Computed values

compound & space group & system & functional & remark & result \\
\hline
beta-N4Si3 & - & Ti incorporated on the Si sublattice next to C incorporated on the Si sublattice, overall spin moment 0 μB when the defect charge is 0, 1 μB when it is -1, metastable arrangement when it is 0 & r2SCAN meta-GGA & this method missed its lab check & (0/-1) CTL above the VBM 2.74 eV; (0/-1) CTL below the CBM 2.25 eV \\
monoclinic HfO2 & P21/c, no. 14 & H in an interstitial position next to Ti incorporated on the Hf sublattice, overall spin moment 0 μB when the defect charge is -1, 1 μB when it is -2, metastable arrangement when it is -2 & r2SCAN meta-GGA & one charge is never the lowest (negative U); the pair isn't bound at some charges; this method missed its lab check & (-1/-2) CTL above the VBM 3.86 eV; (-1/-2) CTL below the CBM 0.72 eV \\